Formula & Space group & System & measured & Theory & Result \\
\hline
Fe$_{3}$Sn & P6$_{3}$/mmc, #194 & - & - & OFR2 & ΔE$_{f}$ 0.06 eV/atom \\
YTaC$_{2}$ & R-3m, #166 & (10-14) surface & - & DFT (r2SCAN) & surface energy 1.31 J m-2 \\
Sr$_{2}$ZnGe$_{2}$O$_{7}$ melilite & - & - & - & DFT (r2SCAN) & highest Γ-point phonon frequency without LO–TO splitting 853 cm^-1; strength of the most intense infrared absorption line from 770 to 1250 cm⁻¹, normalised to the whole-spectrum total 8 %; integrated molar absorption coefficient of the strongest IR line from 770 to 1250 cm⁻¹ 493 km/mol per formula unit; ΣI_IR/V (770–1250 cm⁻¹) 4.11 km/mol per Å³; frequency of the most intense IR-active phonon from 770 to 1250 cm⁻¹ 785 cm^-1 \\
CdAlSbS & Cc, #9 & - & - & HSE06, on the structure from r2SCAN+rVV10, of the electrons alone, at long wavelengths & HSE06 birefringence 0.050; n$_{HSE06}$ 2.807 \\
Ag$_{2}$HgGeSe$_{2}$S$_{2}$ & C2, #5 & - & - & DFT (r2SCAN) & theoretical density 5.99 g/cc; energy relative to competing phases 12 meV/atom; E$_{coh}$ 2.90 eV/atom \\
chalcopyrite zinc tin arsenide & - & - & band gap 0.73 eV (chalcopyrite, 300 K) & hybrid DFT (HSE06) & calculated band gap 0.76 eV \\
CoIn4 & P4/mmm & - & - & r2SCAN+rVV10 & atomic volume 22.6 Å³/atom \\
Sc$_{4}$TaN$_{5}$ & Immm, #71 & - & - & phonons alone in PBEsol, at 300 K & electron mean free path λ (300 K) 6.7 nm \\